Calculated properties

Ti2ScSr3O9 [#164] was studied in r2SCAN meta-GGA, where its formation energy equals -3.33 eV per atom.

Within r2SCAN meta-GGA, Al5ZnCo6 [#65] is found to have a formation energy of -0.43 eV per atom.

Within r2SCAN meta-GGA, Zr3Hf3GeSb2 [#189] is found to have a formation energy of -0.75 eV per atom.

AlK3Te3 [#14] was studied in r2SCAN+rVV10, where its formation energy equals -1.11 eV per atom.

Within r2SCAN meta-GGA, Ir2NiFe [#119] is found to have a formation energy of -0.07 eV per atom.

ZnRuCa4 [#15] was studied in r2SCAN meta-GGA, where its formation energy equals -0.01 eV per atom.

Within r2SCAN meta-GGA, Rb2Rh(NO3)5·H2O [#2] is found to have a formation energy of -0.74 eV per atom.

Al3V2Ti4N3 [#15] was studied in r2SCAN meta-GGA, where its formation energy equals -1.16 eV per atom.

Within r2SCAN+rVV10, Cu3Sr6P5 [#105] is found to have a formation energy of -0.95 eV per atom.

Within r2SCAN meta-GGA, Rh2ZrCa [#123] is found to have a formation energy of -0.72 eV per atom.

RuTi6Sb2 [#189] was studied in r2SCAN meta-GGA, where its formation energy equals -0.47 eV per atom.

InZnMn4C2 [#187] was studied in r2SCAN meta-GGA, where its formation energy equals -0.06 eV per atom.

Within r2SCAN meta-GGA, TaAgAu2 [P4/mmm] is found to have a formation energy of -0.07 eV per atom.

Within r2SCAN meta-GGA, Au3Pd4YO12 [#204] is found to have a formation energy of -0.80 eV per atom.

InBr2F [#71] was studied in r2SCAN+rVV10, where its formation energy equals -1.61 eV per atom.

USrI6 [#15] was studied in r2SCAN+rVV10, where its formation energy equals -1.39 eV per atom.

InCeBa2Se5 [#36] was studied in r2SCAN+rVV10, where its formation energy equals -1.93 eV per atom.

Zn4Cu2La3 [#12] was studied in r2SCAN meta-GGA, where its formation energy equals -0.30 eV per atom.

Within r2SCAN meta-GGA, Zn3Au5 [#65] is found to have a formation energy of -0.18 eV per atom.

Within r2SCAN+rVV10, Y2Bi4S9 [P-3c1] is found to have a formation energy of -1.06 eV per atom.

Mo5RhIr4 [P4/mmm] was studied in r2SCAN meta-GGA, where its formation energy equals -0.29 eV per atom.

Ag3ZrI2Cl6 [C2/m] was studied in r2SCAN+rVV10, where its formation energy equals -1.13 eV per atom.

Within r2SCAN meta-GGA, Co2ZrSc [#225] is found to have a formation energy of -0.34 eV per atom.

BeNaKCl4 [#11] was studied in r2SCAN+rVV10, where its formation energy equals -2.04 eV per atom.

Nb9Te2S3 [#11] was studied in r2SCAN meta-GGA, where its formation energy equals -0.66 eV per atom.

Rh8GeSb2 [#71] was studied in r2SCAN meta-GGA, where its formation energy equals -0.27 eV per atom.

Within r2SCAN+rVV10, ZrAc2Rb2S6 [#12] is found to have a formation energy of -2.04 eV per atom.

AuKBrCl2 [#12] was studied in r2SCAN+rVV10, where its formation energy equals -1.12 eV per atom.

Zn3Sc2Y3 [#71] was studied in r2SCAN meta-GGA, where its formation energy equals -0.28 eV per atom.

Within r2SCAN meta-GGA, langbeinite-type Mo3Mg2Tl2O12 is found to have a formation energy of -2.19 eV per atom.

Within r2SCAN meta-GGA, In5Co2Mg4 [#10] is found to have a formation energy of -0.01 eV per atom.

Within r2SCAN meta-GGA, In5IrRh4 [#123] is found to have a formation energy of -0.45 eV per atom.